Computed values

## HI adsorbed on the Mo(110) surface precovered with 8.9 × 10^14 Cl atoms/cm², 1.12 nm² cell
optB88-vdW//rev-vdW-DF2 results
remark: the same calculation in rev-vdW-DF2 missed its lab check on clean surfaces
adsorption energy (negative if bound): -0.26 eV

## gaseous WCl5(SH), name: pentachloro(sulfanyl)tungsten
ωB97M-V//ωB97X-D3(BJ) results
S 3p share of the orbital emptied by vertical ionization: 67 %
Cl 3p share of the orbital emptied by vertical ionization: 26 %
W 5d share of the orbital emptied by vertical ionization: 6 %
root-mean-square radius of the orbital emptied by vertical ionization: 2.0 Å

## homogeneous gas reaction in which SiBr4 and Zn(C2H5)2 swap ligands to yield SiBr3CH2CH3 and Zn(C2H5)Br
ωB97X-D3(BJ) results
Si-C distance (new bond in the first product): 1.85 Å
Si-C Mayer bond order (new bond in the first product): 1.14
Hirshfeld charge on the Si in the first product: 0.30 e
Zn-Br distance (new bond in the second product): 2.24 Å
Zn-Br Mayer bond order (new bond in the second product): 1.04
Hirshfeld charge on the Zn in the second product: 0.48 e

## gaseous Zn(NEtMe), name: (ethylmethylamido)zinc
ωB97X-D3(BJ) results
Zn-N distance: 1.859 Å

## the 180° domain wall on (11-20) in wurtzite Zn0.833Mg0.167O, the armchair inversion boundary, one random arrangement of 240 sites
PBEsol on r2SCAN+rVV10 geometries results
remark: not checked against measurements
wall energy: 183 mJ/m²
mean barrier for the wall to move one step, held flat: 123 mJ/m²

## Pt/H/Si(100)-(2×1) (single Pt adatom, one H per dimer atom), including any reaction with the surface
DFT-PBEsol results
remark: the same calculation in r2SCAN+rVV10 missed its lab check; it reacts with the surface, and a lower structure may well be missing; the program warned about an electronic state
binding energy against the free atom (positive if bound): 5.21 eV

## acac loss from adsorbed Zn(C2H5)(acac), giving Zn(C2H5)* + acac*, on Cu(111), acac: acetylacetonate
rev-vdW-DF2 results
remark: this method puts whole depositions too far uphill
reaction energy (each species adsorbed separately): 0.29 eV

## O vacancy holding one H in amorphous Ga-Zn oxide (Ga:Zn = 2:1), charge -1, with H bonded to Ga at 1.58 Å, Zn at 1.90 Å, and 2.49 Å from the nearest O
DFT (r2SCAN) results
remark: a learned potential made the glass; this method's wavenumbers just missed their lab check
highest harmonic wavenumber of H: 1827 cm-1
Bader charge of H: -0.45 e

## ZnO, gold incorporated on the zinc sublattice, charge -1, Au relaxed off the site, no free-carrier scattering, 1e20 defects/cm³, averaged over directions
PBEsol (partly with r2SCAN force constants) + T-matrix and Boltzmann transport results
remark: the same calculation in r2SCAN missed its lab check on dopants that give free carriers; the defect's scattering is probably a little low
reduction of the lattice thermal conductivity at 300 K: 51 %
added thermal resistivity at 300 K: 23 m K/kW

## a-Ga-Zn-O (cation ratio Ga:Zn = 1:2), Zn atom (bonded to 4 O; 2.51 Å from the defect) at interstitial H (charge -1; as a hydroxyl; nearest metals Zn at 2.4 Å, Ga at 2.5 Å, Zn at 2.5 Å, Zn at 2.5 Å and Ga at 3.0 Å)
LAK on r2SCAN geometries results
remark: such values missed their lab check; a learned potential made the glass; metals trap two of the electrons, and in HSE06 such forms are almost never as stable as charge +1
quadrupole coupling C_Q of ⁶⁷Zn: -15.9 MHz

## the reaction Ir(CH2CHCH2)(CO)3* → Ir(CH2CCH2)(CO)3* + H* on Ir(111)
RPBE//rev-vdW-DF2 results
remark: the barrier may be far too high, as the path may not begin at the reactant's lowest pose; it probably has a faster way to split
energy of the transition state relative to the gas-phase reactant: -1.27 eV

## Ta [Im-3m], randomly placed interstitial H atoms, 6.0 per 100 lattice sites, atoms at rest, averaged over directions
LDA + Kubo-Greenwood on PBEsol geometries results
remark: not checked against measurements
residual resistivity: 4.3 μΩ cm
residual resistivity per defect concentration: 0.72 μΩ cm per % of sites

## surface step Ru(OH)* + H* → Ru* + H2O* on a Ru(10-11) surface
harmonic transition-state theory on optB88-vdW//rev-vdW-DF2 results
remark: the same calculation in rev-vdW-DF2 missed its lab check on barriers; the saddle is only one stage's, and another may be higher; DFT didn't follow the whole path
log10 of the forward rate constant in s⁻¹ (200 °C, per site at unit coverages): -2.1
log10 of the forward rate constant in s⁻¹ (300 °C, per site at unit coverages): 0.5
log10 of the forward rate constant in s⁻¹ (400 °C, per site at unit coverages): 2.3
log10 of the backward rate constant in s⁻¹ (300 °C, per site at unit coverages): 9.7

## amorphous Si4O5N2, one CO molecule, at one cell's lowest site, centred 2.68 Å from the nearest atom of the undisturbed glass, closest contact C to O 2.64 Å, at rest
r2SCAN+rVV10 results
remark: a learned potential made the glass; for the intact gas, which may also react with the glass
Bader charge of the molecule: -0.01 e
bond length in the molecule: 1.136 Å
largest displacement of an atom of the glass: 0.10 Å
strain energy of the glass: 0.04 eV

## amorphous InGaZnO4 generated with a cooling rate of 3 K/ps, metal with a share of the trapped electrons at an O vacancy holding one H (charge -1; with two electrons trapped on metals)
HSE06 ΔSCF on r2SCAN geometries results
remark: not checked against measurements; a learned potential made the glass; without the cell's charged background, about 0.2 eV higher per unit of positive charge; most sites may ionize in a larger cell; most sites are probably less stable than at charge +1
core-level Zn 2p binding-energy shift (relative to its element's mean in the defect-free film, mean over 6 sites where that is Zn): -0.20 eV
core-level Zn 2p binding-energy shift (relative to its element's mean in the defect-free film, lowest of 6 sites where that is Zn): -0.49 eV
core-level Zn 2p binding-energy shift (relative to its element's mean in the defect-free film, highest of 6 sites where that is Zn): 0.03 eV

## SiO2/Si(001) under 1.5% biaxial compressive strain, Si atom (bonded to 2 O at 1.65 Å and 2 Si at 2.31 to 2.37 Å; 0.7 Å into the amorphous SiO2 from the interface) in a stack
HSE06 ΔSCF results
remark: atoms' shifts narrowly missed their lab check; one small model of the interface; the frozen core made Si's shifts 12% too large in test molecules; includes this model's interface dipole
core-level Si 2p binding-energy shift (relative to the mean line inside the Si): 1.90 eV